1. Ge₂NiPtSi₂ (No. 166), under uniaxial strain of +2.4% in the [0001] direction, other dimensions fixed: r2SCAN lowest optical phonon at the zone centre (negative if imaginary) 54.67 cm⁻¹
2. manganese chromium boride MnCrB₂ (No. 38), lattice fixed to that of WCrB₂: r2SCAN lowest optical phonon at the zone centre (negative if imaginary) 200.1 cm⁻¹
3. Ni-Au-In compound NiAuIn (No. 74), under uniaxial strain of +3% in the [010] direction, other dimensions fixed: HSE06 lowest optical phonon at the zone centre (negative if imaginary) 30.18 cm⁻¹
4. CHf₃N₃Ta (No. 47): MACE-MPA-0 (machine-learned potential) lowest optical phonon at the zone centre (negative if imaginary) 63.86 cm⁻¹
5. BiFTe (No. 156), +1.6% uniaxial deformation along [112̄0]: SevenNet-0+D3(BJ) (machine-learned potential) (remark: doubtful: it relaxed to a cell whose proportions differ from the given one's by over 8%) lowest optical phonon at the zone centre (negative if imaginary) 79.77 cm⁻¹
6. Sc-Mn-Rh-Pt compound ScMnRhPt (No. 216): HSE06 lowest optical phonon at the zone centre (negative if imaginary) 140.1 cm⁻¹
7. MgPd5As (P4/mmm): MACE-MPA-0 (machine-learned potential) lowest optical phonon at the zone centre (negative if imaginary) 82.57 cm⁻¹
8. Fe-Co-Pb compound Fe₂CoPb (No. 216): PBEsol lowest optical phonon at the zone centre (negative if imaginary) 152.2 cm⁻¹
9. Ti-Pt-Ag compound TiPt₂Ag (No. 139): HSEsol lowest optical phonon at the zone centre (negative if imaginary) 123.5 cm⁻¹
10. Pd3Ni3GeSi2 (P-6): SevenNet-0 (machine-learned potential) lowest optical phonon at the zone centre (negative if imaginary) 89.45 cm⁻¹
11. BeAg2SnS4 (I-42m): PBEsol lowest optical phonon at the zone centre (negative if imaginary) 50.22 cm⁻¹
12. AlIn₃P₃Sb (No. 6), +1.2% uniaxial deformation along [100]: PBEsol lowest optical phonon at the zone centre (negative if imaginary) 41.39 cm⁻¹